## amorphous phase of InGaZnO4 (270 K/ps quench), Ga atom (neighbours O at 1.84, 1.90 and 1.92 Å; H at 1.61 Å; nearest metal Zn at 3.08 Å; 1.62 Å from the defect) at an O vacancy holding two H (charge 0; as two H on metals; the missing O was bonded to 2 Ga and 1 Zn; nearest metals Zn at 1.8 Å, Ga at 2.0 Å, Ga at 2.2 Å, In at 3.6 Å and Zn at 3.7 Å)
HSE06 on r²SCAN geometries results
remark: such values missed their lab check; a learned potential made the glass; includes a lasting rearrangement of the glass
⁷¹Ga QCC (C_Q): 35.1 MHz
quadrupolar asymmetry parameter ηQ: 0.08